Simulation summary

crystal	space group	system	measured	method	remark	result
CdSn5O6	Pmm2	-	-	r2SCAN+D3(BJ)	-	formation energy -1.3 eV/atom
PtSeTe	P3m1	neutral Se vacancy defect (Vac_Se), vs. pure elements, 27 atoms/cell	-	PET-MAD-S 1.6 (machine-learned potential)	doubtful: it includes the strain energy of another functional's geometry	formation energy 1.7 eV
(001)-oriented rutile HfO2 surface	P42/mnm	slab thickness = 8.0 Å	HfO2 (phase not stated): electron affinity = 2.7 eV	LDA	-	electron affinity 2.4 eV
YB2C2	P4/mbm	Ti-for-Y substitution (Ti_Y), substituted fraction x = 1/8	-	PBE	-	substitution energy 2.0 eV
GeSiN2O	Cm	-	-	LDA	-	mean distance from Ge to its 4 nearest neighbours 1.802 Å
WMoP3As	Cm	neutral As antisite on the Mo site (As_Mo), 36-atom supercell	-	r²SCAN	-	density of states within about 0.4 eV of the Fermi level 0.186 states/eV per atom
Ba2ZrSnO6	Fm-3m	Sb-for-Sn substitution (Sb_Sn), substituted fraction x = 1/4	-	vdW-DF-C09	doubtful	net spin moment of the cell 0.407 μB; largest spin moment on one atom 0.111 μB
(110)-oriented Cs2YAgF6 surface	Fm-3m	slab thickness = 13.3 Å	-	PBE	-	ionization energy 5.9 eV